formula  symmetry  case  method  remark  result  measured
BaGa<sub>2</sub>Se<sub>4</sub>  Cccm, no. 66  substitutional I impurity at the Se site (I<sub>Se</sub>) (site 1 of 2), 1 in every 16 substituted  HSE06  -  computed width of the largest electronic gap close to E<sub>F</sub> 2.280 eV; computed highest occupied to lowest unoccupied eigenvalue gap 0.000 eV  -
LiScAs<sub>2</sub>O<sub>7</sub>  C2, no. 5  substitutional S impurity at the O site (S<sub>O</sub>) (site 1 of 4), 1 in every 21 substituted  HSE06  -  computed width of the largest electronic gap close to E<sub>F</sub> 5.095 eV; computed highest occupied to lowest unoccupied eigenvalue gap 5.095 eV  -
Sc<sub>5</sub>InN<sub>6</sub>  Pmmm, no. 47  substitutional O impurity at the N site (O<sub>N</sub>) (site 2 of 4), 1 in every 12 substituted  TASK  -  computed width of the largest electronic gap close to E<sub>F</sub> 1.400 eV; computed highest occupied to lowest unoccupied eigenvalue gap 0.000 eV  -
Mn<sub>2</sub>RuC<sub>6</sub>N<sub>6</sub>  P-31m, no. 162  neutral missing N atom (v<sub>N</sub>), 30-atom supercell  evGW0@r2SCAN  doubtful  computed width of the largest electronic gap close to E<sub>F</sub> 3.204 eV; computed highest occupied to lowest unoccupied eigenvalue gap 3.204 eV  -
ScGaAlN<sub>3</sub>  P3m1, no. 156  -  B3LYP  -  computed width of the largest electronic gap close to E<sub>F</sub> 2.955 eV; computed highest occupied to lowest unoccupied eigenvalue gap 2.955 eV  -
Cd<sub>4</sub>HgZnS<sub>6</sub>  P3m1, no. 156  neutral Cd self-interstitial (Cd<sub>i</sub>), 36-atom supercell  DD-r2SCANH  -  computed width of the largest electronic gap close to E<sub>F</sub> 1.780 eV; computed highest occupied to lowest unoccupied eigenvalue gap 1.780 eV  -
MnCr<sub>2</sub>SnO<sub>6</sub>  R3, no. 146  substitutional Fe impurity at the Mn site (Fe<sub>Mn</sub>), 1 in every 4 substituted  HSE06  doubtful  computed width of the largest electronic gap close to E<sub>F</sub> 2.264 eV  -
Cs<sub>2</sub>NaVO<sub>4</sub>  P2<sub>1</sub>/m, no. 11  neutral interstitial Cu (Cu<sub>i</sub>), 32-atom supercell  PBEsol  -  computed width of the largest electronic gap close to E<sub>F</sub> 2.850 eV; computed highest occupied to lowest unoccupied eigenvalue gap 0.148 eV  -
FrTl<sub>3</sub>I<sub>4</sub>  Cmmm, no. 65  substitutional Cd impurity at the Tl site (Cd<sub>Tl</sub>) (site 1 of 2), 1 in every 12 substituted  HSE06  -  computed width of the largest electronic gap close to E<sub>F</sub> 1.749 eV; computed highest occupied to lowest unoccupied eigenvalue gap 0.953 eV; total magnetization of the cell 1 μB; maximum local spin moment 0.536 μB  -
ordered MoS<sub>1.25</sub>Se<sub>0.75</sub>  P3m1, no. 156  neutral Se antisite on the S site (Se<sub>S</sub>) (site 1 of 5), 36-atom supercell  HSE06+D3(BJ)  -  computed width of the largest electronic gap close to E<sub>F</sub> 0.581 eV; computed highest occupied to lowest unoccupied eigenvalue gap 0.581 eV  -
chalcopyrite ZnGeP<sub>2</sub>  -  substitutional Te impurity at the P site (Te<sub>P</sub>), 1 in every 16 substituted  MVS  -  computed width of the largest electronic gap close to E<sub>F</sub> 1.532 eV; computed highest occupied to lowest unoccupied eigenvalue gap 0.000 eV  undoped ZnGeP2 (chalcopyrite, I-42d): band gap = 2.2 eV (298 K)
Ga2AlAsSb2  Pm  Sn substituting for Ga (site 3 of 4), 1 in 8  HSE06  -  computed width of the largest electronic gap close to E<sub>F</sub> 0.429 eV; computed highest occupied to lowest unoccupied eigenvalue gap 0.000 eV  -
half-Heusler ZrNiGe  -  -  HSE06  -  computed width of the largest electronic gap close to E<sub>F</sub> 0.826 eV; computed highest occupied to lowest unoccupied eigenvalue gap 0.826 eV  -
ordered In<sub>0.5</sub>Ga<sub>0.5</sub>MnO<sub>3</sub>  R3, no. 146  -  N12  -  computed width of the largest electronic gap close to E<sub>F</sub> 0.731 eV; computed highest occupied to lowest unoccupied eigenvalue gap 0.146 eV  -
Sn<sub>4</sub>PtS<sub>9</sub>Se  Cm, no. 8  substitutional Br impurity at the S site (Br<sub>S</sub>) (site 9 of 9), 11.1% Br doping  HSE06+D3(BJ)  -  computed width of the largest electronic gap close to E<sub>F</sub> 1.629 eV; computed highest occupied to lowest unoccupied eigenvalue gap 0.000 eV  -
Cd2HgZnS4  P1  neutral Cd vacancy (site 2 of 2), 32-atom cell  AM05  -  computed width of the largest electronic gap close to E<sub>F</sub> 1.054 eV; computed highest occupied to lowest unoccupied eigenvalue gap 0.000 eV  -